Simulation summary

| formula | space group | system | functional | remark | result |
|---|---|---|---|---|---|
| trisodium arsenide | #221 | - | DFT-HSE06 | - | electron band mass 0.22 m₀ |
| V6Mo3Mn2Cr | #65 | - | SevenNet-0 (machine-learned potential) | - | atomic volume 13.2 Å³ per atom |
| In3AlS6 | #146 | - | DFT-r2SCAN | - | ΔEf -0.87 eV atom⁻¹ |
| Ta3Pt | #223 | - | DFT-PBEsol | - | bulk modulus K 244 GPa |
| InAl3P3As | #25 | -0.75% isotropic strain within the (001) plane | DFT-PBEsol | - | lowest zone-centre optic mode frequency (negative when imaginary) 69.04 1/cm; direction-averaged optical dielectric constant 9.170; isotropically averaged refractive index n(λ → ∞) 3.028 |
| zinc-blende ZnSe | #216 | ε = +1% along [110], all other strain components zero | DFT-r2SCAN | - | average nearest-neighbor distance ⟨dNN⟩ 2.459 Å; shortest Se–neighbor distance in the first coordination shell 2.459 Å; longest Se–neighbour distance in the first coordination sphere 2.464 Å |
| FrBrCl | #12 | - | AK13 | - | direction-averaged optical dielectric constant 2.815; isotropically averaged refractive index n(λ → ∞) 1.678 |
| Mg2STe | #160 | - | DFT-HSE06 | - | calculated minimum direct band gap 2.331 eV |
| BiAlS3 | #11 | - | MACE-MPA-0 (machine-learned potential) | - | bulk modulus K 44 GPa |
| MnFeAl | #42 | - | PET-OMat-S (machine-learned potential) | doubtful: the cell and its end members may not have kept one structure | mixing energy relative to Mn2Al and Fe2Al in the I4/mmm structure 52.35 meV per atom |
| Mg4CuSi | #97 | - | PET-OMat-S (machine-learned potential) | - | ΔEf -0.07 eV atom⁻¹ |
| Pb2CdS2Se | Cm | - | SevenNet-l3i5 (machine-learned potential) | - | shear modulus (VRH average) 13.45 GPa; polycrystalline Young's modulus (Hill) 34.72 GPa; Voigt-Reuss-Hill Poisson ratio ν_VRH 0.290; polycrystalline longitudinal sound velocity 2.593 km/s; polycrystalline shear wave velocity 1.409 km/s; θD from elastic constants 155.3 K |
| PtNi5 | #187 | +0.75% isotropic strain within the (0001) plane | PET-OMat-S (machine-learned potential) | - | lowest zone-centre optic mode frequency (negative when imaginary) 51.72 1/cm |
| AlGaN2 | #65 | - | DFT-HSE06 | - | atomic volume 11.3 Å³ per atom |
| Ba2TiS2Se2 | #139 | - | DFT-PBEsol | - | ΔEf -1.83 eV atom⁻¹ |
| ScKTe2 | #113 | - | DFT (LDA) | - | electron band mass 0.43 m₀ |
| Cs3LaIn2S6 | Cm | - | DFT-r2SCAN | - | ΔEf -1.42 eV atom⁻¹ |
| SnPbTi2O6 | #107 | - | DFT-r2SCAN | - | density 6.437 g cm⁻³; average nearest-neighbor distance ⟨dNN⟩ 1.962 Å; a 5.401 Å; average nearest-neighbor distance around Pb (CN = 8) 2.649 Å; average nearest-neighbor distance around Sn (CN = 8) 2.592 Å |
| Cd2STe | #115 | - | DFT (LDA) | - | calculated minimum direct band gap 0.387 eV |
| YAuCuSi2 | #119 | - | PET-OMAD-S (machine-learned potential) | - | shear modulus (VRH average) 57.97 GPa; polycrystalline Young's modulus (Hill) 150.0 GPa; elastic tensor component C11 193.5 GPa; elastic tensor component C12 59.21 GPa; elastic tensor component C13 95.16 GPa; elastic tensor component C33 213.5 GPa |
| SiC2N4 | #224 | - | DFT-PBEsol | - | atomic volume 21.2 Å³ per atom |
| Ge3Sn | #187 | - | DFT-r2SCAN | metallic, and in good metals electrons carry most of the heat; the lattice part leaves out scattering by electrons, so may be too high | lowest zone-centre optic mode frequency (negative when imaginary) 38.97 1/cm; orientation-averaged phonon thermal conductivity at room temperature 22.39 W/m-K; phonon thermal conductivity perpendicular to the c-axis at room temperature 25.23 W/m-K; average κL at room temperature (isotopically pure) 24.58 W/m-K |
| Ba2ZrFeO6 | #225 | - | PET-OMat-S (machine-learned potential) | - | atomic volume 14.1 Å³ per atom |
| Mg3Hf3NiPd5 | Cmm2 | at 8 GPa | optB88-vdW | - | mean density of states in a window of roughly ±0.4 eV centred on EF 0.611 states/eV per atom |